1. TlCuThSe3 (space group Cmcm): AMSET (on r²SCAN's bands) mobility of electrons in the photodiode 5.6 cm²/(V s), mobility of holes in the photodiode 3.4 cm²/(V s)